Computed values

Task: estimate the r2SCAN+rVV10//rev-vdW-DF2 result for Sc(C2H5)Br2 adsorbed on Al/Sc-terminated Al3Sc(111) (remark: the same calculation in rev-vdW-DF2 missed its lab check).
Answer: formation energy (against Sc(s), HBr(g), CH4(g) and H2(g)) -4.45 eV

Task: estimate the HSE result for a-InGaZnO4 with interstitial O (at a site where it rests at charge 0 as a peroxide ion, with O bonded to Ga at 1.98 Å, Zn at 2.23 Å, In at 2.25 Å, and O bonded to Ga at 1.97 Å, Zn at 2.43 Å, Fermi level at the conduction band minimum, against ½O2) (remark: a learned potential made the glass; not checked against measurements, and a related check on crystals missed; one site in one model).
Answer: formation energy (charge 0) 1.23 eV and formation energy (charge -2) -1.47 eV